compound, space group, case, theory, principal ¹⁴N hyperfine value (smallest in size) [MHz], principal ¹⁴N hyperfine value (middle in size) [MHz], principal ¹⁴N hyperfine value (largest in size) [MHz], core-polarization part of the isotropic ¹⁴N hyperfine coupling [MHz]
wurtzite GaN, -, "In on the Ga site paired with Mn on the Ga site, charge 0, spin 2, about Cs symmetry, nucleus: N with 3 Ga at 1.94 Å and 1 Mn at 2.03 Å, 2.03 Å from the atom with the most spin", HSE06, 2.31, 3.40, 4.95, -0.51
wurtzite AlN, P6_3mc, "Ti on the Al site paired with Zn on the Al site, charge -1, spin 1/2, about Cs symmetry, nucleus: N with 3 Al at 1.87 Å and 1 Ti at 2.10 Å, 2.1 Å from the atom with the most spin", HSE06, -0.75, -4.11, -4.33, -0.29